DFT-HSE06 gives EuSr2SbO6 in R-3 a theoretical band gap of 3.64 eV.
DFT-HSE06 gives Pd2K3RbAs2 in Pm a theoretical band gap of 0.00 eV.
DFT-HSE06 gives V2SnO7 in Pa-3 a theoretical band gap of 4.28 eV.
DFT-r2SCAN gives Al11S16 in P-4m2 a theoretical band gap of 0.00 eV.
DFT-HSE06 predicts that TiPu2Tl2S6 in C2/m has a theoretical band gap of 1.16 eV.
r2SCAN+rVV10 predicts that La4AsPS2 in P2/m has a theoretical band gap of 0.00 eV.
DFT-HSE06 gives SrLa2Te3 in Immm a theoretical band gap of 0.00 eV.
DFT-r2SCAN gives ZrNbN in P4/nmm a theoretical band gap of 0.00 eV.
DFT-HSE06 predicts that RhScO3 in Cmcm has a theoretical band gap of 3.29 eV.
DFT-HSE06 gives AlTi3S6 in C2/c a theoretical band gap of 1.03 eV.
DFT-HSE06 predicts that AlZnAgCa in F-43m has a theoretical band gap of 0.00 eV.
DFT-HSE06 gives Sr3PbSe4 in Pmmm a theoretical band gap of 2.50 eV.